First-principles data

We ran r2SCAN+rVV10 on Sc3MnRb3S8 in R-3m and found that its formation energy from the elements is -1.75 eV atom⁻¹. When Bi2Rb2CsCl9 in P-3m1 is calculated with r2SCAN+rVV10, the formation energy from the elements is -1.75 eV atom⁻¹. When W2V3Nb2 in C2/m is calculated with r²SCAN, the formation energy from the elements is 0.00 eV atom⁻¹. When Na2PtBr4 in I4/mmm is calculated with r2SCAN+rVV10, the formation energy from the elements is -1.09 eV atom⁻¹. When BaPuB2O6 in R-3 is calculated with r²SCAN, the formation energy from the elements is -3.05 eV atom⁻¹. When LaMnGe2 in P21/m is calculated with r²SCAN, the formation energy from the elements is -0.63 eV atom⁻¹. When Cs3Pb2I5Br2 in I4/mmm is calculated with r2SCAN+rVV10, the formation energy from the elements is -1.31 eV atom⁻¹. When Ba2Mg3In in R-3m is calculated with r²SCAN, the formation energy from the elements is -0.24 eV atom⁻¹. When AgCuF5 in Cmcm is calculated with r2SCAN+rVV10, the formation energy from the elements is -1.49 eV atom⁻¹. When NiPrGe2 in Cmcm is calculated with r²SCAN, the formation energy from the elements is -0.78 eV atom⁻¹. When CaPt3As in I4mm is calculated with r²SCAN, the formation energy from the elements is -0.78 eV atom⁻¹. When Mo4Bi2SrO16 in C2/c is calculated with r²SCAN, the formation energy from the elements is -2.13 eV atom⁻¹. We ran r²SCAN on Au3LaSr2 in Cmmm and found that its formation energy from the elements is -0.80 eV atom⁻¹. When Pt2Pd3Ta2 in C2/m is calculated with r²SCAN, the formation energy from the elements is -0.63 eV atom⁻¹. When IrGdI6 in C2 is calculated with r2SCAN+rVV10, the formation energy from the elements is -0.83 eV atom⁻¹. We ran r²SCAN on Pb3NiLa5 in P6_3/mcm and found that its formation energy from the elements is -0.68 eV atom⁻¹. We ran r²SCAN on Pd4PtCu3 in Pmma and found that its formation energy from the elements is -0.09 eV atom⁻¹. We ran r²SCAN on TiCe4O4Te4 in C2/m and found that its formation energy from the elements is -2.70 eV atom⁻¹. We ran r²SCAN on ScNpO4 in Cmmm and found that its formation energy from the elements is -3.50 eV atom⁻¹. We ran r2SCAN+rVV10 on ScCuCsTe3 in P2_1/m and found that its formation energy from the elements is -1.02 eV atom⁻¹. When K3LiPu2Se6 in C2/m is calculated with r2SCAN+rVV10, the formation energy from the elements is -1.57 eV atom⁻¹. When NpLaTl2S4 in P2/m is calculated with r2SCAN+rVV10, the formation energy from the elements is -1.61 eV atom⁻¹. When CoSb2O3Cl2 in P-1 is calculated with r2SCAN+U+rVV10, the formation energy from the elements is -1.35 eV atom⁻¹. We ran r²SCAN on GaCo2Lu6 in Immm and found that its formation energy from the elements is -0.26 eV atom⁻¹. We ran r²SCAN on Zr3FePd12 in P4/mmm and found that its formation energy from the elements is -0.68 eV atom⁻¹. When Cu2ZnIrO6 in P1 is calculated with r2SCAN+U, the formation energy from the elements is -0.92 eV atom⁻¹. When Ra2UO3N in Immm is calculated with r²SCAN, the formation energy from the elements is -2.75 eV atom⁻¹. When SmOF in Pnma is calculated with r²SCAN, the formation energy from the elements is -4.12 eV atom⁻¹. We ran r²SCAN on TiHfSc in Cmcm and found that its formation energy from the elements is 0.04 eV atom⁻¹. When C11H13NO3S in P-1 is calculated with r2SCAN+rVV10, the formation energy from the elements is -0.24 eV atom⁻¹. When ZrSc2Li2S6 in C2/m is calculated with r²SCAN, the formation energy from the elements is -1.96 eV atom⁻¹. When AlRh5Ti4 in P4/mmm is calculated with r²SCAN, the formation energy from the elements is -0.88 eV atom⁻¹.